monoclinic HgZn5Te6 (Pm, #6) / r²SCAN / mean atomic volume 30 Å3/atom
tetragonal PtZnSeTe (P4/mmm, #123) / GGA-PBEsol / mean atomic volume 20 Å3/atom